Simulation summary

CsU(AsO4)2 (space group P-3m1, #164) by r²SCAN+U → effective mass of electrons in the (001) plane 2.0 m0
Pr4O3I4 (space group Pmm2, #25) by r²SCAN+rVV10 → effective mass of electrons along the crystallographic b axis 0.79 m0, effective mass of electrons along the crystallographic a axis 0.89 m0, m_e* along c 1.2 m0
Cs2MnCl4F2 (space group I4/mmm) by r²SCAN+U+rVV10 → effective mass of electrons in the (001) plane 3.3 m0
CsCuRuF6 (space group C2/c, #15) by DFT (r2SCAN) → m_e* along c 9.4 m0
BaCdO2 (space group Pnma, #62) by DFT (r2SCAN) → m_e* along c 0.33 m0, effective mass of electrons along the crystallographic a axis 0.34 m0, effective mass of electrons along the crystallographic b axis 0.35 m0
HfSnS3 (space group P21/m, #11) by r²SCAN+rVV10 → effective mass of electrons along the crystallographic b axis 0.36 m0, m_e* along c 1.5 m0, effective mass of electrons normal to the (100) plane 4.5 m0
Li2FeV(P2O7)2 (space group P1, #1) by r²SCAN+U → effective mass of electrons at an angle of 2° to the crystallographic a axis 18 m0
Ba2VCl6 (space group P21/c, #14) by r²SCAN+U+rVV10 → effective mass of electrons along the crystallographic b axis 5.8 m0, effective mass of electrons along the crystallographic a axis 38 m0
Mn3Ga2Br8 (space group C2/m, #12) by r²SCAN+U+rVV10 → effective electron mass at 18° to the [101] direction 0.87 m0, effective mass of electrons along the crystallographic b axis 1.6 m0, effective electron mass at 25° to the [10−1] direction 3.6 m0
Na3SmY2S6 (space group C2/m, #12) by DFT (r2SCAN) → effective mass of electrons along the crystallographic b axis 0.51 m0, effective mass of electrons along the crystallographic a axis 0.51 m0, out-of-plane (⊥ ab) electron effective mass m* 0.72 m0
HgPuV2O8 (space group C2/m, #12) by DFT (r2SCAN) → effective mass of electrons along the crystallographic b axis 14 m0, effective mass of electrons at an angle of 2° to the crystallographic a axis 20 m0
CmAsO4 (space group I41/a, #88) by DFT (r2SCAN) → effective mass of electrons in the (001) plane 0.53 m0, m_e* along c 0.51 m0
K2TlInCl6 (space group R3, #146) by r²SCAN+rVV10 → effective mass of electrons in the (001) plane 0.75 m0, m_e* along c 0.79 m0
In(OH)3 (space group R-3, #148) by DFT (r2SCAN) → effective mass of electrons in the (001) plane 0.37 m0, m_e* along c 0.36 m0
Na3Fe2S4 (space group Pnma) by DFT (r2SCAN) → effective mass of electrons along the crystallographic a axis 7.1 m0, m_e* along c 7.5 m0, effective mass of electrons along the crystallographic b axis 27 m0
AgScSnSe3 (space group Pnma) by r²SCAN+rVV10 → effective mass of electrons along the crystallographic a axis 0.95 m0, effective mass of electrons along the crystallographic b axis 0.97 m0, m_e* along c 1.7 m0
TlInF2 (space group P4mm, #99) by r²SCAN+rVV10 → effective mass of electrons in the (001) plane 0.23 m0, m_e* along c 0.61 m0
NASICON-type Li3Fe2(PO4)3 by r²SCAN+U → effective mass of electrons in the (001) plane 48 m0
Bi2ZnTiO6 (space group Cm, #8) by r²SCAN+rVV10 → effective mass of electrons along the crystallographic b axis 0.37 m0, electron effective mass at 19° from the c axis 0.52 m0, effective mass of conduction electrons along a direction inclined 19° to the reciprocal lattice vector a* 0.71 m0
Ba4ZrAs4 (space group P42/nmc, #137) by r²SCAN+rVV10 → effective mass of electrons in the (001) plane 0.69 m0, m_e* along c 0.96 m0
CsCeSeS (space group P-6m2, #187) by r²SCAN+rVV10 → effective mass of electrons in the (001) plane 1.5 m0, m_e* along c 1.1 m0
PaVSiO6 (space group P312) by DFT (r2SCAN) → effective mass of electrons in the (001) plane 5.3 m0, m_e* along c 12 m0
CaSiO3 (space group C2/c, #15) by DFT (r2SCAN) → effective electron mass at 25° to the [10−1] direction 0.43 m0, effective mass of electrons along the crystallographic b axis 0.48 m0, effective electron mass at 10° to the [101] direction 0.54 m0
Zn2Sn2AsP3 (space group C2, #5) by DFT (r2SCAN) → electron effective mass at 31° from the c axis 0.085 m0, effective mass of electrons along the crystallographic b axis 0.088 m0, effective mass of conduction electrons along a direction inclined 31° to the reciprocal lattice vector a* 0.096 m0